Calculated properties

We ran r2SCAN+rVV10 on trigonal Cs₃Sr₂PbBr₉ (space group P-3m1, #164) and found that its nearest neighbours (Pb–Br) is 2.95 Å, its nearest neighbours (Sr–Br) is 2.95 Å and its nearest neighbours (Cs–Br) is 4.13 Å.
We ran r²SCAN on monoclinic Na₂TeO₃ (space group P2₁/c, #14) and found that its nearest neighbours (Te–O) is 1.88 Å and its nearest neighbours (Na–O) is 2.36 Å.
When orthorhombic Sr₆Ca₅ (space group Immm, #71) is calculated with r²SCAN, the nearest neighbours (Sr–Ca) is 3.84 Å and the nearest neighbours (Ca–Ca) is 3.88 Å.
We ran r2SCAN+rVV10 on hexagonal K₆Na₃GaSb₄ (space group P6₃/mmc, #194) and found that its nearest neighbours (Ga–Sb) is 2.60 Å, its nearest neighbours (Na–Sb) is 3.30 Å and its nearest neighbours (K–Na) is 3.42 Å.
We ran r²SCAN on tetragonal Sr₂Au₃InGe₄ (space group P-4m2, #115) and found that its nearest neighbours (Au–Ge) is 2.53 Å, its nearest neighbours (In–Ge) is 2.75 Å and its nearest neighbours (Sr–Au) is 3.39 Å.
When trigonal C₈H₂I₃NO₄Pb (space group P3₁, #144) is calculated with r2SCAN+rVV10, the nearest neighbours (N–H) is 1.01 Å, the nearest neighbours (C–O) is 1.25 Å, the nearest neighbours (C–N) is 1.38 Å, the nearest neighbours (C–C) is 1.39 Å, the nearest neighbours (C–I) is 2.10 Å and the nearest neighbours (Pb–O) is 2.45 Å.
When tetragonal CsCaHF₂ (space group P4/mmm, #123) is calculated with r²SCAN, the nearest neighbours (Ca–F) is 2.26 Å, the nearest neighbours (Ca–H) is 2.28 Å and the nearest neighbours (Cs–H) is 3.20 Å.
When VNiSi (space group Pnma) is calculated with r²SCAN, the nearest neighbours (Ni–Si) is 2.27 Å and the nearest neighbours (V–Si) is 2.50 Å.
When triclinic Ba₂PbO₃ (space group P-1, #2) is calculated with r²SCAN, the nearest neighbours (Pb–O) is 2.17 Å and the nearest neighbours (Ba–O) is 2.49 Å.
When TbNi9In2 (space group P4/mbm) is calculated with r²SCAN, the nearest neighbours (Ni–Ni) is 2.36 Å, the nearest neighbours (Ni–In) is 2.60 Å and the nearest neighbours (Tb–Ni) is 2.99 Å.
When orthorhombic Ca₃Zn₂ (space group Immm, #71) is calculated with r²SCAN, the nearest neighbours (Zn–Zn) is 2.49 Å and the nearest neighbours (Ca–Zn) is 3.20 Å.
We ran r²SCAN on tetragonal CrPt₆Al (space group P4/mmm, #123) and found that its nearest neighbours (Pt–Al) is 2.74 Å, its nearest neighbours (Pt–Pt) is 2.74 Å and its nearest neighbours (Cr–Pt) is 2.76 Å.
We ran r²SCAN on Rb3Ag2HgF9 (space group P-3m1) and found that its nearest neighbours (Ag–F) is 2.18 Å, its nearest neighbours (Hg–F) is 2.25 Å and its nearest neighbours (Rb–F) is 3.10 Å.
We ran r²SCAN on hexagonal YSc₅Al₃ (space group P6₃/mcm, #193) and found that its nearest neighbours (Sc–Al) is 2.80 Å, its nearest neighbours (Sc–Sc) is 3.14 Å and its nearest neighbours (Y–Y) is 3.14 Å.
When orthorhombic Ca₃RhZn₂ (space group Pnma, #62) is calculated with r²SCAN, the nearest neighbours (Rh–Zn) is 2.52 Å and the nearest neighbours (Ca–Rh) is 2.95 Å.
We ran r²SCAN on CrNi12Al3 (space group P4/mmm) and found that its nearest neighbours (Cr–Ni) is 2.48 Å, its nearest neighbours (Ni–Al) is 2.48 Å and its nearest neighbours (Ni–Ni) is 2.48 Å.
We ran r²SCAN on orthorhombic CaMg₁₄Si (space group Amm2, #38) and found that its nearest neighbours (Mg–Si) is 2.93 Å, its nearest neighbours (Mg–Mg) is 3.00 Å and its nearest neighbours (Ca–Si) is 3.12 Å.
When tetragonal MgRuNbO₆ (space group P4₂nm, #102) is calculated with r²SCAN, the nearest neighbours (Ru–O) is 1.93 Å, the nearest neighbours (Nb–O) is 1.95 Å and the nearest neighbours (Mg–O) is 2.06 Å.
We ran r2SCAN+U on rhombohedral Ba₃FeO₄ (space group R-3c, #167) and found that its nearest neighbours (Fe–O) is 1.87 Å and its nearest neighbours (Ba–O) is 2.73 Å.
When rhombohedral Y2Fe17N3 (space group R-3m) is calculated with r²SCAN, the nearest neighbours (Fe–N) is 1.89 Å, the nearest neighbours (Fe–Fe) is 2.41 Å and the nearest neighbours (Y–N) is 2.51 Å.
We ran r²SCAN on hexagonal Mg₄Pt₂GaAl (space group P-6m2, #187) and found that its nearest neighbours (Pt–Al) is 2.51 Å, its nearest neighbours (Pt–Ga) is 2.51 Å and its nearest neighbours (Mg–Pt) is 2.86 Å.
We ran r2SCAN+rVV10 on SrPt2Bi4 (space group P42/mnm) and found that its nearest neighbours (Pt–Bi) is 2.83 Å and its nearest neighbours (Sr–Pt) is 3.47 Å.
When FrSb2Se4 (space group P-1) is calculated with r2SCAN+rVV10, the nearest neighbours (Se–Se) is 2.39 Å, the nearest neighbours (Sb–Se) is 2.57 Å and the nearest neighbours (Fr–Se) is 3.67 Å.
We ran r2SCAN+rVV10 on triclinic Hg₂In₂Cl₃ (space group P-1, #2) and found that its nearest neighbours (In–Cl) is 2.71 Å and its nearest neighbours (Hg–Hg) is 2.81 Å.
We ran r²SCAN on tetragonal MgRuSi₄ (space group I4/mcm, #140) and found that its nearest neighbours (Si–Si) is 2.40 Å, its nearest neighbours (Ru–Si) is 2.52 Å and its nearest neighbours (Mg–Ru) is 2.61 Å.
When melilite-type Na₂ZnV₂O₇ is calculated with r²SCAN, the nearest neighbours (V–O) is 1.64 Å, the nearest neighbours (Zn–O) is 1.93 Å and the nearest neighbours (Na–O) is 2.45 Å.
When orthorhombic Zr₁₁Fe₄Zn₉ (space group Cmmm, #65) is calculated with r²SCAN, the nearest neighbours (Zr–Fe) is 2.61 Å, the nearest neighbours (Fe–Zn) is 2.68 Å, the nearest neighbours (Zn–Zn) is 2.77 Å and the nearest neighbours (Zr–Zn) is 2.85 Å.
When Ca2Zn2Si3 (space group Cmcm) is calculated with r²SCAN, the nearest neighbours (Si–Si) is 2.33 Å, the nearest neighbours (Zn–Si) is 2.47 Å and the nearest neighbours (Ca–Si) is 3.05 Å.
We ran r²SCAN on ZrCoGa (space group P-62m) and found that its nearest neighbours (Co–Ga) is 2.48 Å and its nearest neighbours (Zr–Co) is 2.70 Å.
When orthorhombic Cs₂MgSe₂ (space group Ibam, #72) is calculated with r2SCAN+rVV10, the nearest neighbours (Mg–Se) is 2.59 Å and the nearest neighbours (Cs–Se) is 3.62 Å.
When hexagonal Ba₇Rh₃ (space group P6₃mc, #186) is calculated with r²SCAN, the nearest neighbours (Ba–Rh) is 3.00 Å.
We ran r2SCAN+rVV10 on monoclinic C₅H₉NOS (space group P2₁/c, #14) and found that its nearest neighbours (H–N) is 1.03 Å, its nearest neighbours (C–H) is 1.09 Å, its nearest neighbours (C–N) is 1.32 Å, its nearest neighbours (C–O) is 1.34 Å and its nearest neighbours (C–S) is 1.67 Å.